Simulation summary

rhombohedral HgK2Rb2P2 (R-3m) | PBEsol | volume: 36.9 Å³/atom
tetragonal Cd2Ta3 (I4/mmm) | MACE-MPA-0 (machine-learned potential) (remark: doubtful: it relaxed to a cell whose proportions differ from the given one's by over 8%) | volume: 19.3 Å³/atom
tetragonal TiTaN (P4/nmm) | r2SCAN | volume: 12.6 Å³/atom
trigonal Ga2Pt2ScMg (P-3m1) | r2SCAN-L | volume: 16.8 Å³/atom
tetragonal Co2BeSi (P4/mmm) | r2SCAN | volume: 9.4 Å³/atom
rhombohedral AgPd2RhMg4 (R-3m), +1.5% biaxial strain in the (11-20) plane | r2SCAN | volume: 16.2 Å³/atom
orthorhombic PbSiC2 (Pmm2), at 1 GPa | r2SCAN+rVV10 | volume: 15.4 Å³/atom
Ag2CuAu9 (C2/m) | EAM (force field) | volume: 16.5 Å³/atom